Calculated properties

[PBEsol] hexagonal Ba2Zn2SiPb (space group P-6m2, #187), [1-100]–[11-20] shear strain: +0.75% (remark: without LO-TO splitting): top optical phonon = 222 cm-1
[SevenNet-l3i5 (machine-learned potential)] hexagonal YScNi4Ga2 (space group P-6m2, #187) (remark: without LO-TO splitting): top optical phonon = 239 cm-1
[PET-OMat-S (machine-learned potential)] ilmenite-type LiNbO3, [1-100]–[11-20] shear strain: +3%: lowest optical phonon at the zone centre (negative if imaginary) = 158.4 cm⁻¹
[HSE06] monoclinic Sr6As3ICl2 (space group C2/m, #12) (remark: doubtful: it includes the strain energy of another functional's geometry): energy of mixing from Sr2AsCl and Sr2AsI in the R-3m structure = 13.67 meV/atom